Calculated properties

r2SCAN+rVV10 predicts that the reaction Hf-O-H* + ZrCl4 → Hf-O-ZrCl3* + HCl (next cycle's ligand exchange; following O-H* + HfCl4 → O-HfCl3* + HCl and then O-HfCl3* + H2O → O-HfCl2(OH)* + HCl and then O-HfCl2(OH)* + H2O → O-HfCl(OH)2* + HCl and then O-HfCl(OH)2* + H2O → O-Hf(OH)3* + HCl; the grafted Hf is bonded to one O and one OH of the surface) on SiO2(101) surface (α-cristobalite) bearing 4.9 OH/nm² as single silanols (periodic surface cell, 1.63 nm²) has a transition-state Bader charge of the reacting O atom of -1.27 e, a transition-state Bader charge of the reacting H atom of 0.41 e, a transition-state Bader charge of the reacting Zr atom of 2.51 e and a transition-state Bader charge of the reacting Cl atom of -0.40 e.
r2SCAN+rVV10 predicts that the reaction O-H* + MoO2Cl2 → O-MoO2Cl* + HCl at a full inhibitor layer of hexafluoroacetylacetone (enol) (bound by Hhfac + OH* → C5HO2F6* + H2O; 2.7 per nm²) on a-Al2O3 with an OH site density of 7.2 sites/nm² (simulation cell cross-section 1.11 nm²) (remark: one patch of a glass that a learned potential made; the slab has a lower form) has a transition-state Bader charge of the reacting O atom of -1.33 e, a transition-state Bader charge of the reacting H atom of 0.47 e, a transition-state Bader charge of the reacting Mo atom of 2.60 e and a transition-state Bader charge of the reacting Cl atom of -0.47 e.